With MACE-MPA-0+D3(BJ) (machine-learned potential), we obtain for Hf3ZrO8 (R-3m) an elastic constant C44 of 181.0 GPa, a Hill-averaged Poisson ratio of 0.315, a longitudinal sound velocity vl (polycrystalline) of 6.427 km/s, a transverse acoustic velocity vT in polycrystalline form of 3.341 km/s and a Debye temperature ΘD from the average sound velocity of 502.7 K. Calculations on Np2Rh2Sn (P4/mbm) with PET-OMat-S (machine-learned potential) yield an elastic constant C44 of 36.02 GPa, a Hill-averaged Poisson ratio of 0.372, a longitudinal sound velocity vl (polycrystalline) of 3.521 km/s, a transverse acoustic velocity vT in polycrystalline form of 1.587 km/s and a Debye temperature ΘD from the average sound velocity of 193.9 K.